First-principles data

[derived from AMSET without the carriers' screening of phonons (r²SCAN's bands fitted to HSE06's, with spin-orbit coupling), and from the phonons' Boltzmann equation (r²SCAN+rVV10)] orthorhombic ZrSnSe4 [Imm2, orthorhombic]: maximum n-type thermoelectric figure of merit at 900 K (κ_L scaled from 300 K) = 1.405
[derived from AMSET without the carriers' screening of phonons (r²SCAN's bands fitted to HSE06's, with spin-orbit coupling), and from the phonons' Boltzmann equation (r²SCAN)] Na2UTeO7 [Ama2]: maximum n-type thermoelectric figure of merit at 900 K (κ_L scaled from 300 K) = 0.0239
[derived from AMSET without the carriers' screening of phonons (r²SCAN's bands fitted to HSE06's, with spin-orbit coupling), and from the phonons' Boltzmann equation (r²SCAN)] orthorhombic LaZrO2N [Pnma, orthorhombic]: maximum n-type thermoelectric figure of merit at 900 K (κ_L scaled from 300 K) = 0.232
[derived from AMSET without the carriers' screening of phonons (r²SCAN's bands fitted to HSE06's, with spin-orbit coupling), and from the phonons' Boltzmann equation (r²SCAN+rVV10)] orthorhombic CdBe2Se3 [Fdd2, orthorhombic]: maximum n-type thermoelectric figure of merit at 900 K (κ_L scaled from 300 K) = 0.375
[derived from AMSET without the carriers' screening of phonons (r²SCAN's bands fitted to HSE06's, with spin-orbit coupling), and from the phonons' Boltzmann equation (r²SCAN+rVV10)] defect chalcopyrite CdIn2Se4 [I-4]: maximum n-type thermoelectric figure of merit at 900 K (κ_L scaled from 300 K) = 0.337
[derived from AMSET without the carriers' screening of phonons (r²SCAN's bands fitted to HSE06's, with spin-orbit coupling), and from the phonons' Boltzmann equation (r²SCAN)] tetragonal MgCdZn2O4 [I-42m, tetragonal]: maximum n-type thermoelectric figure of merit at 900 K (κ_L scaled from 300 K) = 0.0675
[derived from AMSET without the carriers' screening of phonons (r²SCAN's bands fitted to HSE06's, with spin-orbit coupling), and from the phonons' Boltzmann equation (r²SCAN+rVV10)] orthorhombic ScGaTe3 [Cmc2_1, orthorhombic]: maximum n-type thermoelectric figure of merit at 900 K (κ_L scaled from 300 K) = 1.12
[derived from AMSET without the carriers' screening of phonons (r²SCAN's bands fitted to HSE06's, with spin-orbit coupling), and from the phonons' Boltzmann equation (r²SCAN)] B4 MgSe: maximum n-type thermoelectric figure of merit at 900 K (κ_L scaled from 300 K) = 0.051
[derived from AMSET without the carriers' screening of phonons (r²SCAN's bands fitted to HSE06's, with spin-orbit coupling), and from the phonons' Boltzmann equation (r²SCAN+rVV10)] orthorhombic Cs2P2S6 [Immm, orthorhombic]: maximum n-type thermoelectric figure of merit at 900 K (κ_L scaled from 300 K) = 0.52
[derived from AMSET without the carriers' screening of phonons (r²SCAN's bands fitted to HSE06's, with spin-orbit coupling), and from the phonons' Boltzmann equation (r²SCAN+rVV10)] trigonal BaBi2O6 [P-31m, trigonal]: maximum n-type thermoelectric figure of merit at 900 K (κ_L scaled from 300 K) = 0.111
[derived from AMSET without the carriers' screening of phonons (r²SCAN's bands fitted to HSE06's, with spin-orbit coupling), and from the phonons' Boltzmann equation (r²SCAN)] monoclinic ordered Sr0.5Ca0.5O2 [C2, monoclinic]: maximum n-type thermoelectric figure of merit at 900 K (κ_L scaled from 300 K) = 0.1743
[derived from AMSET without the carriers' screening of phonons (r²SCAN's bands fitted to HSE06's, with spin-orbit coupling), and from the phonons' Boltzmann equation (r²SCAN)] CsZnAuSe2 [Cmme]: maximum n-type thermoelectric figure of merit at 900 K (κ_L scaled from 300 K) = 1.663